Simulation summary

With r2SCAN ΔSCF, we obtain for a Zn atom (neighbours O at 1.95, 2.03 and 2.09 Å; H at 1.53 Å; nearest metal Zn at 2.96 Å; 1.53 Å from the defect) at an O vacancy holding one H (charge -1; as H on metal; the missing O was bonded to 2 In and 1 Zn; nearest metals In at 1.6 Å, In at 1.8 Å, Zn at 2.2 Å, Zn at 2.6 Å and In at 3.4 Å) in amorphous InGaZnO4 of low density (5.24 g/cm³) (remark: not checked against measurements; a learned potential made the glass; metals trap two of the electrons, and in HSE06 such forms are almost never as stable as charge +1; without the cell's charged background, about 0.2 eV higher per unit of positive charge) a core-electron binding energy shift ΔCEBE of Zn 2p from the Zn mean in the defect-free film of 0.18 eV.